Simulation summary

According to DFT-r2SCAN, a Zn atom (neighbours O at 1.83, 1.90 and 1.92 Å; nearest metal Zn at 2.83 Å; 2.49 Å from the defect) at an O vacancy (charge +2; the missing O was bonded to 2 In and 2 Zn; nearest metals Zn at 1.9 Å, In at 2.2 Å, In at 2.3 Å, Zn at 2.5 Å and In at 3.6 Å) in a-In–Ga–Zn–O with cation ratio In:Ga:Zn = 3:1:2 (remark: not checked against measurements; a learned potential made the glass; without the cell's charged background, about 0.2 eV higher per unit of positive charge; with the core hole its sign may differ) has an initial-state contribution to the Zn 1s binding energy shift from the average over Zn atoms in the defect-free film of 0.74 eV and an initial-state Zn 1s core-level binding energy shift relative to the same atom in the defect-free structure of 0.97 eV.
According to DFT-r2SCAN, a Zn atom (neighbours O at 1.91, 1.97, 2.01 and 2.07 Å; nearest metal Zn at 3.07 Å) in a-In–Ga–Zn–O with cation ratio In:Ga:Zn = 5:1:3 (non-defective cell, melt-quench realization 4) (remark: not checked against measurements; a learned potential made the glass) has an initial-state contribution to the Zn 1s binding energy shift from the average over Zn atoms in the defect-free film of -0.25 eV.